{"formula": "Li₅PaSe₅", "sg": "#12", "xc": "r²SCAN", "electron effective mass along b [m₀]": 4.3, "electron effective mass along an axis tilted 2 degrees from [10−1] [m₀]": 31}
{"formula": "Y₆Cu₂Au", "sg": "#71", "xc": "r²SCAN", "ε2^inter(0.5 eV)": 77, "ε2^inter(0.75 eV)": 44, "ε2^inter(1 eV)": 34, "ε2^inter(1.25 eV)": 30, "ε2^inter(1.5 eV)": 27, "ε2^inter(2 eV)": 16}